First-principles data

Q: What does r²SCAN give for an O atom (bonded to 3 In and 1 Zn at 1.97 to 2.29 Å) in amorphous phase of In-Ga-Zn-O with 4:1:1 cation stoichiometry (quenched sample no. 6, free of defects) (remark: such values missed their lab check; a learned potential made the glass)?
A: The ¹⁷O NMR quadrupolar coupling parameter C_Q is -2.51 MHz and the EFG tensor asymmetry is 0.43.

Q: What does r²SCAN give for an O atom (bonded to 1 In and 2 Ga at 1.92 to 2.20 Å) in amorphous phase of In-Ga-Zn-O with 1:4:1 cation stoichiometry (quenched sample no. 4, free of defects) (remark: such values missed their lab check; a learned potential made the glass)?
A: The ¹⁷O NMR quadrupolar coupling parameter C_Q is 3.29 MHz and the EFG tensor asymmetry is 0.71.

Q: What does r²SCAN give for an O atom (bonded to 1 In, 1 Ga and 1 Zn at 1.84 to 2.05 Å) in amorphous phase of In-Ga-Zn-O with 2:1:2 cation stoichiometry (quenched sample no. 5, free of defects) (remark: such values missed their lab check; a learned potential made the glass)?
A: The ¹⁷O NMR quadrupolar coupling parameter C_Q is 5.57 MHz and the EFG tensor asymmetry is 0.07.

Q: What does LAK on r2SCAN geometries give for an O atom (bonded to 3 Ga and 1 Zn; 3.11 Å from the defect) at an O vacancy holding two H (charge +2; as one H on metal and a hydroxyl; the missing O was bonded to 2 Ga and 1 Zn; nearest metals Ga at 1.7 Å, Zn at 2.0 Å, Ga at 2.5 Å, Zn at 2.9 Å and Ga at 3.1 Å) in amorphous GaZnO_x (Ga/Zn = 2/1) (remark: such values missed their lab check; a learned potential made the glass; includes a lasting rearrangement of the glass)?
A: The ¹⁷O NMR quadrupolar coupling parameter C_Q is -1.67 MHz.

Q: What does LAK on r2SCAN geometries give for an O atom (bonded to 3 Ga; 3.56 Å from the defect) at an O vacancy (charge +2; the missing O was bonded to 3 Ga; nearest metals Ga at 1.8 Å, Ga at 1.9 Å, Ga at 2.6 Å, Ga at 3.2 Å and Ga at 3.3 Å) in amorphous GaZnO_x (Ga/Zn = 5/1) (remark: such values missed their lab check; a learned potential made the glass; includes a lasting rearrangement of the glass)?
A: The ¹⁷O NMR quadrupolar coupling parameter C_Q is 5.45 MHz.

Task: estimate the LAK on r2SCAN geometries result for an O atom (bonded to 1 In and 3 Zn; 3.66 Å from the defect) at an O vacancy (charge +2; the missing O was bonded to 2 In and 2 Zn; nearest metals In at 2.4 Å, Zn at 2.5 Å, Zn at 2.7 Å, In at 2.8 Å and Zn at 2.9 Å) in amorphous InZnO_x (In/Zn = 1/2) (remark: such values missed their lab check; a learned potential made the glass; includes a lasting rearrangement of the glass; the sign means little, as η is near 1).
Answer: ¹⁷O NMR quadrupolar coupling parameter C_Q -2.52 MHz

Q: What does HSE06 on r2SCAN geometries give for an O atom (bonded to 3 Ga; 3.11 Å from the defect) at an O vacancy (charge +2; the missing O was bonded to 3 Ga; nearest metals Ga at 1.9 Å, Ga at 2.2 Å, Ga at 2.6 Å, In at 2.8 Å and Ga at 3.1 Å) in amorphous InGaO_x (In/Ga = 1/2) (remark: such values missed their lab check; a learned potential made the glass; includes a lasting rearrangement of the glass)?
A: The ¹⁷O NMR quadrupolar coupling parameter C_Q is 4.92 MHz.

Task: estimate the r²SCAN result for an O atom (bonded to 3 In, 1 Ga and 1 Zn; 3.43 Å from the defect) at an O vacancy holding one H (charge -1; as H on metal; the missing O was bonded to 4 In; nearest metals In at 2.1 Å, In at 2.1 Å, In at 2.5 Å, In at 2.6 Å and In at 2.8 Å) in amorphous In-Ga-Zn oxide (In:Ga:Zn = 3:1:1) (remark: such values missed their lab check; a learned potential made the glass; it may ionize in a larger cell; metals trap two of the electrons, and in HSE06 such forms are almost never as stable as charge +1).
Answer: ¹⁷O NMR quadrupolar coupling parameter C_Q 1.59 MHz and EFG tensor asymmetry 0.42

Task: estimate the HSE06 on r2SCAN geometries result for an O atom (bonded to 3 In and 1 Zn at 2.04 to 2.31 Å) in amorphous phase of In-Ga-Zn-O with 5:1:6 cation stoichiometry (quenched sample no. 6, free of defects) (remark: such values missed their lab check; a learned potential made the glass).
Answer: ¹⁷O NMR quadrupolar coupling parameter C_Q 3.01 MHz

Task: estimate the LAK on r2SCAN geometries result for an O atom (bonded to 4 Zn; 3.13 Å from the defect) at an O vacancy (charge +2; the missing O was bonded to 2 Ga and 2 Zn; nearest metals Ga at 1.9 Å, Zn at 2.2 Å, Zn at 2.3 Å, Ga at 3.3 Å and Zn at 3.6 Å) in amorphous GaZnO_x (Ga/Zn = 1/1) (remark: such values missed their lab check; a learned potential made the glass; includes a lasting rearrangement of the glass).
Answer: ¹⁷O NMR quadrupolar coupling parameter C_Q -1.27 MHz

Task: estimate the r²SCAN result for an O atom (bonded to 1 In, 1 Ga and 1 Zn; 3.45 Å from the defect) at an O vacancy holding two H (charge +2; as one H on metal and a hydroxyl; the missing O was bonded to 2 In and 2 Ga; nearest metals Ga at 1.7 Å, In at 2.3 Å, In at 2.4 Å, Ga at 2.6 Å and In at 3.5 Å) in amorphous In-Ga-Zn oxide (In:Ga:Zn = 3:2:1) (remark: such values missed their lab check; a learned potential made the glass).
Answer: ¹⁷O NMR quadrupolar coupling parameter C_Q 4.58 MHz and EFG tensor asymmetry 0.89

Task: estimate the r²SCAN result for an O atom (bonded to 1 In, 1 Ga and 1 Zn; to 1 In, 1 Ga and 2 Zn without the defect; 1.60 Å from the defect) at interstitial H (charge -1; as a hydroxyl; nearest metals Zn at 2.3 Å, Zn at 2.7 Å, Zn at 2.7 Å, Ga at 2.8 Å and In at 2.8 Å) in amorphous phase of In-Ga-Zn-O with 1:1:4 cation stoichiometry (remark: such values missed their lab check; a learned potential made the glass; metals trap two of the electrons, and in HSE06 such forms are almost never as stable as charge +1; includes a lasting rearrangement of the glass).
Answer: ¹⁷O NMR quadrupolar coupling parameter C_Q 3.13 MHz and EFG tensor asymmetry 0.44

Q: What does LAK on r2SCAN geometries give for an O atom (neighbours In at 2.04 Å (which has 5 O), In at 2.12 Å (5 O), In at 2.27 Å (6 O); 3.03 Å from the defect) at an O vacancy (charge +2; the missing O was bonded to 4 In; nearest metals In at 2.6 Å, In at 2.7 Å, In at 2.7 Å, In at 2.8 Å and Zn at 3.4 Å) in amorphous InZnO_x (In/Zn = 1/1) (remark: such values missed their lab check; a learned potential made the glass; includes a lasting rearrangement of the glass)?
A: The ¹⁷O NMR quadrupolar coupling parameter C_Q is 3.07 MHz and the EFG tensor asymmetry is 0.66.

Task: estimate the r²SCAN result for an O atom (bonded to 1 In, 1 Ga and 1 Zn; 3.32 Å from the defect) at an O vacancy holding one H (charge +1; as H on metal; the missing O was bonded to 1 In, 1 Ga and 1 Zn; nearest metals Ga at 1.9 Å, Zn at 1.9 Å, In at 2.2 Å, Ga at 3.5 Å and Ga at 3.5 Å) in a-InGaZnO₄ (cooling rate 3 K/ps) (remark: such values missed their lab check; a learned potential made the glass).
Answer: ¹⁷O NMR quadrupolar coupling parameter C_Q 4.94 MHz and EFG tensor asymmetry 0.89

Q: What does HSE06 on r2SCAN geometries give for an O atom (bonded to 1 In and 3 Zn; 3.46 Å from the defect) at an O vacancy with one H 2.3 Å away (charge -1; as H on metal; the missing O was bonded to 1 Ga and 3 Zn; the metals nearest to the vacant site are Ga at 1.5 Å, Zn at 1.7 Å, Zn at 1.7 Å, Zn at 2.6 Å and In at 3.4 Å) in amorphous phase of In-Ga-Zn-O with 1:3:6 cation stoichiometry (remark: such values missed their lab check; a learned potential made the glass; metals trap two of the electrons, and in HSE06 such forms are almost never as stable as charge +1)?
A: The ¹⁷O NMR quadrupolar coupling parameter C_Q is -2.14 MHz.

Q: What does HSE06 on r2SCAN geometries give for an O atom (bonded to 3 In and 1 Zn; 2.96 Å from the defect) at interstitial H (charge -1; as H on metal; nearest metals In at 1.7 Å, Zn at 1.8 Å, In at 2.1 Å, In at 3.3 Å and In at 3.4 Å) in amorphous InZnO_x (In/Zn = 2/1) (remark: such values missed their lab check; a learned potential made the glass; usually not the lowest form at this charge)?
A: The ¹⁷O NMR quadrupolar coupling parameter C_Q is -1.13 MHz.

Task: estimate the HSE06 on r2SCAN geometries result for an O atom (bonded to 1 In and 2 Ga; 2.74 Å from the defect) at an O vacancy holding one H (charge -1; as H on metal; the missing O was bonded to 2 In and 2 Ga; nearest metals Ga at 2.3 Å, In at 2.3 Å, Ga at 2.5 Å, In at 2.7 Å and Ga at 2.8 Å) in amorphous InGaO_x (In/Ga = 1/1) (remark: such values missed their lab check; a learned potential made the glass; it may ionize in a larger cell; metals trap two of the electrons, and in HSE06 such forms are almost never as stable as charge +1).
Answer: ¹⁷O NMR quadrupolar coupling parameter C_Q 6.61 MHz

Q: What does r²SCAN give for an O atom (bonded to 3 In; 3.65 Å from the defect) at an O vacancy (charge +2; the missing O was bonded to 4 In; nearest metals In at 2.3 Å, In at 2.5 Å, In at 2.5 Å, In at 2.7 Å and In at 3.7 Å) in amorphous In2O3 (remark: such values missed their lab check; a learned potential made the glass)?
A: The ¹⁷O NMR quadrupolar coupling parameter C_Q is 4.93 MHz and the EFG tensor asymmetry is 0.33.

Task: estimate the r²SCAN result for an O atom (bonded to 4 In; 3.65 Å from the defect) at an O vacancy (charge 0; the missing O was bonded to 2 In and 2 Ga; nearest metals Ga at 1.6 Å, In at 2.1 Å, Ga at 2.2 Å, In at 2.4 Å and Ga at 3.4 Å) in amorphous InGaO_x (In/Ga = 2/1) (remark: such values missed their lab check; a learned potential made the glass; the structure isn't a minimum in HSE06; the sign means little, as η is near 1).
Answer: ¹⁷O NMR quadrupolar coupling parameter C_Q -2.45 MHz and EFG tensor asymmetry 0.94

Q: What does r²SCAN give for an O atom (neighbours Ga at 1.81 Å (which has 4 O), Zn at 1.83 Å (3 O), Zn at 1.96 Å (4 O); 2.87 Å from the defect) at an O vacancy (charge +2; the missing O was bonded to 1 In, 1 Ga and 1 Zn; nearest metals Zn at 2.4 Å, Ga at 2.8 Å, In at 2.9 Å, Ga at 3.1 Å and Ga at 3.2 Å) in amorphous phase of In-Ga-Zn-O with 1:2:1 cation stoichiometry (remark: such values missed their lab check; a learned potential made the glass)?
A: The ¹⁷O NMR quadrupolar coupling parameter C_Q is 5.61 MHz and the EFG tensor asymmetry is 0.28.

Task: estimate the HSE06 on r2SCAN geometries result for an O atom (bonded to 1 Ga and 2 Zn; 2.82 Å from the defect) at an O vacancy holding one H (charge +1; as H on metal; the missing O was bonded to 1 Ga and 2 Zn; nearest metals Ga at 1.8 Å, Zn at 1.9 Å, Zn at 2.4 Å, Zn at 3.3 Å and Zn at 3.4 Å) in amorphous GaZnO_x (Ga/Zn = 1/2) (remark: such values missed their lab check; a learned potential made the glass).
Answer: ¹⁷O NMR quadrupolar coupling parameter C_Q 4.91 MHz

Q: What does r²SCAN give for an O atom (bonded to 4 Zn; 3.09 Å from the defect) at interstitial H (charge -1; as H on metal; nearest metals Zn at 1.6 Å, Ga at 2.6 Å, Zn at 2.7 Å, Zn at 3.0 Å and Ga at 3.0 Å) in amorphous GaZnO_x (Ga/Zn = 1/5) (remark: such values missed their lab check; a learned potential made the glass; usually not the lowest form at this charge; includes a lasting rearrangement of the glass; the sign means little, as η is near 1)?
A: The ¹⁷O NMR quadrupolar coupling parameter C_Q is 1.30 MHz and the EFG tensor asymmetry is 0.90.

Q: What does r²SCAN give for an O atom (bonded to 4 In; 3.07 Å from the defect) at interstitial H (charge -1; as a hydroxyl; nearest metals Zn at 2.5 Å, Zn at 2.6 Å, Zn at 2.6 Å, Ga at 2.7 Å and In at 2.7 Å) in amorphous phase of In-Ga-Zn-O with 2:1:3 cation stoichiometry (remark: such values missed their lab check; a learned potential made the glass; it may ionize in a larger cell; metals trap two of the electrons, and in HSE06 such forms are almost never as stable as charge +1)?
A: The ¹⁷O NMR quadrupolar coupling parameter C_Q is 2.59 MHz and the EFG tensor asymmetry is 0.54.

Q: What does LAK on r2SCAN geometries give for an O atom (bonded to 1 In and 2 Ga; 1.66 Å from the defect) at an O vacancy with one H 5.5 Å away (charge +1; as H on metal; the missing O was bonded to 1 In and 2 Ga; the metals nearest to the vacant site are Ga at 1.8 Å, Ga at 2.1 Å, In at 2.3 Å, Ga at 2.8 Å and Ga at 3.3 Å) in amorphous phase of In-Ga-Zn-O with 2:3:1 cation stoichiometry (remark: such values missed their lab check; a learned potential made the glass)?
A: The ¹⁷O NMR quadrupolar coupling parameter C_Q is 5.43 MHz.